DFT results

compound	system	method	remark	result
(0001) face of beta-Si<sub>3</sub>N<sub>4</sub> carrying 6.0 NH<sub>2</sub> and 6.0 NH groups per square nanometer	etch step (*N)2(*NH)TiF + HF(g) + H2O(g) → (*N)2TiF2···*NH2 + H2O(g) (HF adding across the Ti-N back bond (to *NH), with H2O as the proton's relay; Ti in place of the reacting Si atom), simulation box with 1.50 nm² in-plane area	r2SCAN+rVV10	this method missed its lab check on barriers; a lower path may exist	activation barrier (from the adsorbed state) 0.74 eV; transition-state energy (relative to the separated reactants) -0.56 eV; reverse barrier (from the adsorbed products) 0.91 eV
Rh(CH<sub>2</sub>CHCH<sub>2</sub>)(CO)* → Rh(CH<sub>2</sub>CHCH<sub>2</sub>)* + CO* on Al/Rh-terminated RhAl(110)	-	optB88-vdW//rev-vdW-DF2	this method puts whole depositions too far uphill	reaction energy (each species adsorbed separately) 0.35 eV
3C-SiC	pair made of an Al dopant on a Si site and a B dopant on a Si site, 3C polytype, charge 0, Cs symmetry, local vibrational mode: the only one, mostly of atoms other than the defect's B, in a phonon gap	r2SCAN	its lab check passed, but had no case like this	harmonic wavenumber 701 cm-1; harmonic wavenumber (¹⁰B in place of ¹¹B at the defect's B) 703 cm-1
gaseous RhF5	name: rhodium pentafluoride	ωB97M-V//ωB97X-D3(BJ)	-	ground-state spin multiplicity 3